intermetallic Nb2WMo8 (C2/m, no. 12) / r2SCAN+rVV10 / DOS near EF (about ±0.4 eV): 0.493 states/eV per atom
Ta2VN3 (tantalum vanadium nitride) (R32, no. 155) / RPA@r2SCAN / ΔEf: -1.2 eV per atom
Sc3Ga2Al3P8 (Cmm2), neutral Sc vacancy (site 2 of 2), 32-atom cell / revTPSS (remark: doubtful: the cell, or its vacuum, may be too small for this result) / cell spin magnetic moment: 0.999 μ_B / maximum atom-resolved spin moment: 0.194 μ_B
intermetallic FeCo6Pd (P3m1, no. 156) / EAM (force field) / bulk elastic modulus: 174 GPa